First-principles data

[HSE06 hybrid DFT] Pu2Rh2In (P4/mbm), [110], [001] shear strain component = +1.5%: net magnetic moment μ = 2.01 μB per atom
[MN15-L] Li2BaCrO4 (I-42m), ↑↑ spin arrangement: net magnetic moment μ = 0.25 μB per atom
[GGA-PBEsol] Li5Co2S4Br (Imm2): net magnetic moment μ = 0.00 μB per atom
[DFT-LDA] Mn2CN2O2 (C2/m): net magnetic moment μ = 0.00 μB per atom
[vdW-DF2] Mo3VS8 (P-6m2), (0001) biaxial strain, ε_∥ = +1.5%, ε_⊥ = 0: net magnetic moment μ = 0.08 μB per atom
[PBEsol+U] HoFe3Au2 (P6/mmm), fixed HoFe3Cu2 cell: net magnetic moment μ = 1.58 μB per atom
[rev-vdW-DF2] HoSCl (Pmmn): net magnetic moment μ = 1.33 μB per atom
[HSE06 hybrid DFT] Cs2RbFeF6 (I4/m), antiferromagnetic order between adjacent (101) planes: net magnetic moment μ = 0.00 μB per atom
[GGA-PBEsol] Cs2NaTiCl6 (Fm-3m): net magnetic moment μ = 0.10 μB per atom
[HSE06 hybrid DFT] PbVS3 (Cmc2_1), antiferromagnetic order between adjacent (100) planes: net magnetic moment μ = 0.00 μB per atom
[r2SCAN meta-GGA] IrCo3 (Pm-3m), fixed IrPd3 cell: net magnetic moment μ = 1.81 μB per atom
[DFT-LDA] Cs3OsS4 (I4/mmm): net magnetic moment μ = 0.00 μB per atom